Computed values

Pd2In (space group Pnma), r2SCAN structure, axes b < a < c | r²SCAN+SOC + Boltzmann transport with a constant mean free path (remark: not checked against measurements) | transverse Lorentz-force magnetoresistance Δρ/ρ (mean over three axes, B × MFP = 100 T nm) 3.5 % | transverse Lorentz-force magnetoresistance Δρ/ρ (mean over three axes, B × MFP = 1000 T nm) 64 % | orbital LMR at B × MFP = 100 T nm (mean of three axes) 1.9 % | orbital LMR at B × MFP = 1000 T nm (mean of three axes) 31 %
wurtzite Al0.75Sc0.25N with B on 8.33% of the cation sites, (0001) film at 0% biaxial strain, one quasi-random Al32Sc12B4N48 cell | r2SCAN (remark: not checked against measurements) | lattice parameter a 3.210 Å | lattice constant c 4.969 Å